DFT results

1. amorphous InGaZnO4 quenched at 3 K/ps, Zn atom (neighbours O at 1.93, 1.99 and 2.00 Å; H at 1.66 Å; nearest metal Zn at 2.58 Å; 1.66 Å from the defect) at an O vacancy holding one H (charge -1; as H on metal; the missing O was bonded to 1 In, 1 Ga and 1 Zn; nearest metals In at 1.7 Å, Ga at 1.8 Å, Zn at 2.1 Å, Zn at 2.8 Å and Ga at 3.1 Å): LAK on r²SCAN geometries (remark: such values missed their lab check; a learned potential made the glass; metals trap two of the electrons, and in HSE06 such forms are almost never as stable as charge +1) C_Q (e²qQ/h) of ⁶⁷Zn 15.0 MHz, electric-field-gradient (EFG) asymmetry η 0.49